DFT results

Calculations on O transport along the (10-13)/[1-210] symmetric tilt grain boundary in hexagonal close-packed Ru with DFT-r2SCAN (remark: this method missed its lab check) yield an energy difference between substitutional O and the most stable state of O there of 0.42 eV and an interstitial O energy relative to the most stable O site there of 0.00 eV.
With DFT-r2SCAN, we obtain for O diffusion along the coincidence interface of Cu(111) with Ti-terminated TiN(111) (matched at 4:3 surface cells, rotated by 30°, TiN strained by -2.4% and -2.4%) (remark: this method missed its lab check; an idealized interface) an energy difference between substitutional O and the most stable state of O there of 0.45 eV and an interstitial O energy relative to the most stable O site there of 0.00 eV.
With DFT-PBEsol, we obtain for bulk diffusion of O in fcc Rh (remark: the same calculation in r2SCAN missed its lab check) an energy difference between substitutional O and the most stable state of O there of 0.25 eV and an interstitial O energy relative to the most stable O site there of 0.00 eV.
Calculations on O diffusion along the Σ9 (114)[1-10] symmetric tilt grain boundary in bcc Mo with DFT-r2SCAN (remark: this method missed its lab check) yield an energy difference between substitutional O and the most stable state of O there of 1.05 eV and an interstitial O energy relative to the most stable O site there of 0.00 eV.